First-principles data

crystal & space group & case & functional & result \\
\hline
orthorhombic YThO$_{2}$N & Ibca, #73 & - & r²SCAN & magnetic moment 0.00 μB/atom \\
SnGe2Te3 & P3m1 & - & r²SCAN+rVV10 & free path beyond which half of the heat is carried at 300 K by the Boltzmann equation in r2SCAN 9.8 nm; share of the heat-carrying phonons' scattering that is by four-phonon collisions at 300 K by the Boltzmann equation in r2SCAN 18.0 % \\
rhombohedral Sc$_{2}$Mg$_{3}$Ti$_{2}$B$_{12}$N & R3m, #160 & - & anisotropic Eliashberg theory in r²SCAN & superconducting temperature by anisotropic Eliashberg theory in r2SCAN 40.9 K \\
orthorhombic LuIrGe & Pnma, #62 & - & r²SCAN & bulk modulus 157 GPa \\
hexagonal PdPtSi (20$\bar{2}$1) & P$\bar{6}$2m, #189 & - & r²SCAN & surface energy 1.61 J/m2 \\
tetragonal BaGe$_{2}$P$_{2}$ & P4$_{2}$mc, #105 & temperature: 300, bands: hse06, carriers: holes, doping: 19 & phonons at Γ and the response to a field (r²SCAN+rVV10) & static permittivity, as AMSET was given it 17.9; polar phonon's effective energy 21 meV \\
cubic ordered Hf$_{0.75}$Zr$_{0.25}$N & Pm$\bar{3}$m, #221 & - & r²SCAN & bulk modulus 278 GPa \\
trigonal In$_{2}$ZrS$_{5}$ & P$\bar{3}$m1, #164 & - & HSE & limited density-of-states mass of the electrons in HSE06 0.65 mₑ \\
OF2 & Aea2 & - & r²SCAN+rVV10 & volume 13.9 Å³/atom \\
Ho3Sc2Al4 & P63/mcm & - & r²SCAN & width of the hyperbolic range of photon energy 0.00 eV; chroma C* 9; lightness L* 77; redness a* 3; yellowness b* 8; least plasma energy over polarisations 1.67 eV \\
NiMn4N5 & R-3m & - & r²SCAN & formation energy -0.41 eV/atom \\
rhombohedral Be$_{4}$PoTe$_{3}$ & R3m, #160 & - & r²SCAN+rVV10 & magnetic moment 0.00 μB/atom \\